Calculated properties

Q: What does rev-vdW-DF2 give for an ordered monolayer of the phosphonic acid C6H2F5O3P (R-PO(OH)2 → RPO3H* + ½ H2, R = pentafluorophenyl) on uncoated NiAl(110) substrate (molecules packed at 2.89 per nm², 1 to a cell) (remark: this kind of calculation missed its lab check; such changes were mostly too negative)?
A: The work function change upon coating is -0.40 eV.

Q: What does r²SCAN+rVV10 on rev-vdW-DF2 geometries give for an ordered monolayer of the carboxylic acid C9H18O2 (R-COOH → RCOO* + ½ H2, R = octyl) on uncoated ZrN(100) substrate (molecules packed at 3.18 per nm², 1 to a cell) (remark: this kind of calculation missed its lab check; such changes were mostly too negative)?
A: The work function change upon coating is 0.17 eV.

Q: What does BEEF-vdW on rev-vdW-DF2 geometries give for an ordered monolayer of the thiol C11H22S (R-SH → RS* + H*, R = undec-10-enyl, H* on a surface anion) on uncoated GaN(10-10) substrate (molecules packed at 4.06 per nm², 2 to a cell) (remark: this kind of calculation missed its lab check; such changes were mostly too negative)?
A: The ΔΦ (vacuum level shift, no band bending) is -0.52 eV.

Q: What does r²SCAN+rVV10 on rev-vdW-DF2 geometries give for an ordered monolayer of the thiol C6H6S (R-SH → RS* + ½ H2, R = phenyl) on bare Ir(111) (5.24 molecules per nm², 2 per cell) (remark: this kind of calculation missed its lab check; such changes were mostly too negative)?
A: The work function change upon coating is -2.65 eV.

Q: What does r²SCAN+rVV10 on rev-vdW-DF2 geometries give for an ordered monolayer of the thiol C12H10S (R-SH → RS* + ½ H2, R = biphenyl-4-yl) on bare Co(0001) (3.81 molecules per nm², 2 per cell) (remark: this kind of calculation missed its lab check; such changes were mostly too negative)?
A: The work function change upon coating is -1.51 eV.

Q: What does optB88-vdW on rev-vdW-DF2 geometries give for an ordered monolayer of the carboxylic acid C8H8O2 (R-COOH → RCOO* + H*, R = benzyl, H* on a surface anion) on bare rutile SnO2(110) (4.66 molecules per nm², 2 per cell) (remark: this kind of calculation missed its lab check; sensitive to the slab's thickness; such changes were mostly too negative; not every molecule is bonded to the surface; protons moved, so the layer isn't quite the equation's product)?
A: The ΔΦ (vacuum level shift, no band bending) is -1.91 eV.

Q: What does BEEF-vdW on rev-vdW-DF2 geometries give for an ordered monolayer of the carboxylic acid C13H26O2 (R-COOH → RCOO* + ½ H2, R = dodecyl) on bare Al(111) (4.84 molecules per nm², 1 per cell) (remark: this kind of calculation missed its lab check; such changes were mostly too negative; a thicker slab binds a little more weakly)?
A: The work function change upon coating is -1.67 eV.

Task: estimate the BEEF-vdW on rev-vdW-DF2 geometries result for an ordered monolayer of the amine C4H11N (R-NH2 → RNH2*, R = butyl) on Ag(111) (clean surface) (molecules packed at 3.97 per nm², 2 to a cell) (remark: this kind of calculation missed its lab check; such changes were mostly too negative; not every molecule is bonded to the surface).
Answer: work function change upon coating -1.47 eV

Task: estimate the r²SCAN+rVV10 on rev-vdW-DF2 geometries result for an ordered monolayer of the thiol C10H5F17S (R-SH → RS* + H*, R = 1H,1H,2H,2H-perfluorodecyl, H* on a surface anion) on bare (010) facet of the β polymorph of Ga2O3 (molecules packed at 1.46 per nm², 1 to a cell) (remark: this kind of calculation missed its lab check; such changes were mostly too negative).
Answer: ΔΦ (vacuum level shift, no band bending) -0.92 eV

Q: What does rev-vdW-DF2 give for an ordered monolayer of the thiol C6HF5S (R-SH → RS* + ½ H2, R = pentafluorophenyl) on uncoated RuAl(110) substrate (molecules packed at 2.66 per nm², 1 to a cell) (remark: this kind of calculation missed its lab check; r2SCAN+rVV10's magnetism here may be an artefact; such changes were mostly too negative; a packing with broken molecules is lower, so the layer may not last)?
A: The work function change upon coating is 0.21 eV.

Q: What does BEEF-vdW on rev-vdW-DF2 geometries give for an ordered monolayer of the carboxylic acid C3H6O2 (R-COOH → RCOO* + H*, R = ethyl, H* on a surface anion) on bare AlN(10-10) (3.24 molecules per nm², 1 per cell) (remark: this kind of calculation missed its lab check; such changes were mostly too negative)?
A: The ΔΦ (vacuum level shift, no band bending) is -1.77 eV.

Q: What does rev-vdW-DF2 give for an ordered monolayer of the amine C10H6F17N (R-NH2 → RNH2*, R = 1H,1H,2H,2H-perfluorodecyl) on bare tetragonal SrTiO3(001), TiO2-ended (molecules packed at 1.65 per nm², 1 to a cell) (remark: this kind of calculation missed its lab check; such changes were mostly too negative)?
A: The ΔΦ (vacuum level shift, no band bending) is -1.05 eV.

Q: What does r²SCAN+rVV10 on rev-vdW-DF2 geometries give for an ordered monolayer of the phosphonic acid C12H27O3P (R-PO(OH)2 → RPO3H* + ½ H2, R = dodecyl) on Re(0001) (clean surface) (molecules packed at 3.81 per nm², 1 to a cell) (remark: this kind of calculation missed its lab check; such changes were mostly too negative)?
A: The work function change upon coating is -2.43 eV.

Q: What does r²SCAN+rVV10 on rev-vdW-DF2 geometries give for an ordered monolayer of C6H6O (R-OH → RO* + H*, R = phenyl, H* on a surface anion) on ZrO2(-111) (monoclinic, clean surface) (molecules packed at 2.25 per nm², 1 to a cell) (remark: this kind of calculation missed its lab check; such changes were mostly too negative)?
A: The ΔΦ (vacuum level shift, no band bending) is -0.48 eV.

Q: What does optB88-vdW on rev-vdW-DF2 geometries give for an ordered monolayer of the carboxylic acid C9H18O2 (R-COOH → RCOO* + H*, R = octyl, H* on a surface anion) on bare w-ZnO(10-10) (molecules packed at 4.47 per nm², 3 to a cell) (remark: this kind of calculation missed its lab check; such changes were mostly too negative)?
A: The ΔΦ (vacuum level shift, no band bending) is -0.67 eV.

Q: What does r²SCAN+rVV10 on rev-vdW-DF2 geometries give for an ordered monolayer of the carboxylic acid C7HF5O2 (R-COOH → RCOO* + H*, R = pentafluorophenyl, H* on a surface anion) on HfO2(001) (monoclinic, clean surface) (molecules packed at 3.79 per nm², 2 to a cell) (remark: this kind of calculation missed its lab check; such changes were mostly too negative; the surface may rebuild to a lower form; includes a rearrangement of the surface)?
A: The ΔΦ (vacuum level shift, no band bending) is -0.89 eV.